DFT results

beta-silicon nitride, substitutional aluminum impurity at the silicon site neighboring a substitutional carbon impurity at the silicon site, charge 0, spin 1/2, about C1 symmetry, nucleus: N with 3 Si at 1.74 to 1.75 Å, 2.82 Å from the atom with the most spin by PBEsol on HSE06 geometries => isotropic ¹⁴N hyperfine coupling a 4.06 MHz, axial ¹⁴N hyperfine coupling b (A∥ = a + 2b) 3.74 MHz, quadrupole coupling eQVzz/h of ¹⁴N -1.73 MHz, net spin on the atom (in its Voronoi cell) 0.069 electrons
wurtzite GaN in P63mc, Ni on Ga's site, charge -1, spin 1, about C1 symmetry, nucleus: N with 3 Ga at 1.90 to 1.92 Å and 1 Ni at 2.01 Å, 2.01 Å from the atom with the most spin, the higher in isotropic coupling's size of 2 such by DD-PBE0 on HSE06 geometries => isotropic ¹⁴N hyperfine coupling a 8.76 MHz, axial ¹⁴N hyperfine coupling b (A∥ = a + 2b) 1.99 MHz, quadrupole coupling eQVzz/h of ¹⁴N -0.74 MHz, net spin on the atom (in its Voronoi cell) 0.075 electrons
wurtzite AlN in P63mc, vacancy of N next to interstitial H, charge -1, spin 1/2, about C1 symmetry, nucleus: N with 4 Al at 1.87 to 1.90 Å, 1.9 Å from the atom with the most spin by PBEsol on HSE06 geometries => isotropic ¹⁴N hyperfine coupling a 24.1 MHz, axial ¹⁴N hyperfine coupling b (A∥ = a + 2b) 2.38 MHz, quadrupole coupling eQVzz/h of ¹⁴N -0.10 MHz, net spin on the atom (in its Voronoi cell) 0.056 electrons
Si2N2O in Cmc21, Ti on Si's site, charge -1, spin 1/2, about C1 symmetry, nucleus: N with 2 Si at 1.67 Å and 1 Ti at 1.97 Å, 1.97 Å from the atom with the most spin by PBEsol on HSE06 geometries => isotropic ¹⁴N hyperfine coupling a -5.46 MHz, axial ¹⁴N hyperfine coupling b (A∥ = a + 2b) 1.02 MHz, quadrupole coupling eQVzz/h of ¹⁴N 0.94 MHz, net spin on the atom (in its Voronoi cell) 0.031 electrons